First-principles data

Ba2MoO4 (I4/mmm) was studied in r²SCAN, where its volume equals 15.7 Å³ per atom. The (10-1) facet of triclinic Eu1 Hg10 Mg1 S8 Se4 (P1, triclinic) was studied in r2SCAN+rVV10, where its surface energy equals 0.42 J/m². The (100) facet of orthorhombic K4 Mg3 Rb2 Se6 Si3 Te6 (Cmm2, orthorhombic) was studied in r2SCAN+rVV10, where its semilocal ionisation energy equals 3.16 eV and its semilocal electron affinity equals 1.02 eV. Within HSE, CaPbAlNbO6 (R3) is found to have a calculated band gap of 3.99 eV. TaWMoAl (Pmmm) was studied in r²SCAN, where its volume equals 15.9 Å³ per atom. tetragonal K1 Pt1 S4 V1 (P4_2/mnm, tetragonal) was studied in r2SCAN+rVV10, where its volume equals 25.4 Å³ per atom. The (001) facet of tetragonal As1 Si1 V1 (P4/nmm, tetragonal) (slab: large) was studied in RPBE, where its adsorption energy of H by RPBE equals 0.13 eV, its adsorption energy of OH by RPBE equals 0.50 eV and its adsorption energy of H less that of OH by RPBE equals -0.37 eV. Within r²SCAN, trigonal C6 Hg2 Ta7 (P-3m1, trigonal) is found to have a net magnetic moment of 0.00 μB per atom. The (211) facet of cubic In1 Zr3 (Pm-3n, cubic) was studied in r²SCAN, where its surface energy equals 1.68 J/m². Within r²SCAN, monoclinic Cu17 S10 Te3 (C2, monoclinic) is found to have a shear modulus of 22 GPa and a Young's modulus of 60 GPa. The (010) facet of triclinic Ge2 K1 La1 S6 Se2 Sr2 (P-1, triclinic) was studied in r2SCAN+rVV10, where its surface energy equals 0.45 J/m². rhombohedral As1 Ge1 Ni2 O7 Tl1 (R-3, rhombohedral) was studied in r2SCAN+U+rVV10, where its volume equals 12.8 Å³ per atom. tetragonal Hf8 Pd1 Tl2 Zn2 (I4/mmm, tetragonal) was studied in r²SCAN, where its volume equals 20.9 Å³ per atom. tetragonal Bi1 Se2 Sr1 (P4/mmm, tetragonal) was studied in r2SCAN+rVV10, where its volume equals 29.4 Å³ per atom. monoclinic Co3 Ga1 Ni2 (C2/m, monoclinic) was studied in r²SCAN, where its bulk modulus equals 200 GPa. Within HSE, monoclinic As2 Ca12 Mg6 S9 Sb4 (C2/m, monoclinic) is found to have a calculated band gap with spin-orbit coupling of 1.51 eV.